DFT-r2SCAN run on Tm2(CO3)3 in I213 finished: nearest-neighbour bond length d(C–O) = 1.27 Å, nearest-neighbour bond length d(Tm–O) = 2.29 Å
DFT-r2SCAN run on monoclinic Sc3Au4Al7 in C2/m, No. 12 finished: nearest-neighbour bond length d(Au–Al) = 2.49 Å, nearest-neighbour bond length d(Sc–Al) = 3.02 Å, nearest-neighbour bond length d(Sc–Au) = 3.03 Å
r²SCAN+rVV10 run on tetragonal Ba2Te3 in I41/amd, No. 141 finished: smallest tellurium–tellurium separation d_min = 3.22 Å, nearest-neighbour bond length d(Ba–Te) = 3.36 Å
DFT-r2SCAN run on tetragonal K2NaPuF8 in I4/mmm, No. 139 finished: nearest-neighbour bond length d(Pu–F) = 2.18 Å, nearest-neighbour bond length d(Na–F) = 2.48 Å, nearest-neighbour bond length d(K–F) = 2.65 Å
DFT-r2SCAN run on Y8NiAg2 in Cm finished: nearest-neighbour bond length d(Y–Ni) = 2.58 Å, nearest-neighbour bond length d(Y–Ag) = 2.95 Å
DFT-r2SCAN run on tetragonal MgMnPd2 in P4/mmm, No. 123 finished: nearest-neighbour bond length d(Mg–Pd) = 2.71 Å, nearest-neighbour bond length d(Mn–Pd) = 2.71 Å
r²SCAN+rVV10 run on orthorhombic BaLaAgTe2S in Cmcm, No. 63 finished: nearest-neighbour bond length d(Ag–S) = 2.64 Å, nearest-neighbour bond length d(Ag–Te) = 2.79 Å, nearest-neighbour bond length d(La–S) = 2.94 Å, nearest-neighbour bond length d(Ba–S) = 3.24 Å
r²SCAN+rVV10 run on monoclinic Ba4Te2SeS in P2/m, No. 10 finished: nearest-neighbour bond length d(Ba–S) = 3.27 Å, nearest-neighbour bond length d(Ba–Se) = 3.31 Å, nearest-neighbour bond length d(Ba–Te) = 3.45 Å